Simulation summary

HSE06 run on interstitial H in amorphous InGaZnO4 of low density (4.75 g/cm³), mean over 3 sites with 2 In + 1 Zn around the hydroxyl's O (remark: a learned potential made the glass; not checked against measurements) finished: lowest single-hop barrier, charge +1, proton hopping to another O = 0.65 eV
rev-vdW-DF2 run on single Pd atom adsorbed on clean GaN(10-10) (remark: the same calculation in r2SCAN+rVV10 missed its lab check on barriers) finished: minimum activation energy for surface diffusion by hopping = 0.477 eV, hopping barrier in the direction with the second-lowest diffusion barrier = 0.732 eV
r2SCAN+rVV10 run on SiCl4(ads) on clean Co(0001), adsorbed as the whole molecule, 1.19 per square nanometre (remark: at best metastable, as a reacted form is lower in r2SCAN+rVV10) finished: surface distortion energy = 0.01 eV, adsorbate preparation energy = 0.00 eV, interaction energy between the distorted adsorbate and distorted surface = -0.55 eV, E_c^nl contribution to E_ads = -0.42 eV, adsorption-induced change in zero-point energy = 0.00 eV, largest harmonic wavenumber of the adsorbed species = 616 1/cm
RPBE//rev-vdW-DF2 run on NH3 + O → NH2 + OH reaction with all species adsorbed on Ru(10-15) finished: activation barrier with respect to the separately adsorbed reactants = 0.90 eV
r2SCAN run on Al3V in I4/mmm, Al vacancy, D022 structure (remark: not checked against measurements; uses lower magnetic states in which it wasn't relaxed) finished: migration volume along c = 2.2 Å^3, ν* (Vineyard), ∥ c = 9.3 THz, unstable-mode frequency (magnitude) at the saddle point for diffusion along [001] = 4.9 THz
HSE06 ΔSCF on r2SCAN+rVV10 geometries run on Si(100)-(2×1) slab with one OH at the same end of every dimer in a row and one H at the opposite end, O atom (in a molecule with no bond to the surface; bonded to C; accepting an H bond from O) of intact adsorbed acetic acid, 0.85 nm⁻² coverage (remark: not checked against measurements; at best metastable, as a reacted form is lower) finished: O 1s XPS chemical shift referenced to the O atom bonded to C in the free AcOH molecule = -1.57 eV
CCSD(T)//ωB97X-D3(BJ) run on the gas-phase dissociative ionization e⁻ + GaFBr2 → GaBr2⁺ + F + 2 e⁻ (remark: not checked against measurements) finished: thermodynamic threshold energy at 0 K = 13.01 eV
optB88-vdW//r2SCAN+rVV10 run on amorphous SiO2 film surface with an areal OH density of 4.1/nm², reaction O-H* + Ru(EtCp)2 → O-Ru(EtCp)* + EtCpH (Ru(EtCp)2 = bis(ethylcyclopentadienyl)ruthenium) at a full inhibitor layer of HCOOH (bound by HCOOH + OH* → CHO2* + H2O; 4.1 per nm²), less one molecule per cell,, 1.45 nm² periodic slab model (remark: not checked against measurements; one patch of a glass that a learned potential made; the slab has a lower form) finished: reaction energy with the products still adsorbed, referenced to the separated reactants = 0.92 eV, net reaction energy with reactants and products at infinite separation = 1.33 eV